DFT results

freestanding (011)-oriented ZrO₂ thin film 8 cation layers thick, cut from the ferroelectric orthorhombic Pca2_1 phase, c as the polar axis, uptake of 3 H₂O per surface plus transfer of 1 H⁺ from the positive to the negative surface, cell area 38 Å² by r²SCAN+rVV10 (remark: not checked against measurements; some molecules are loosely bound and turn easily; sensitive to the arrangement of H; the k-mesh can miss a band edge) -> E_ea (positively polarised face) 1.58 eV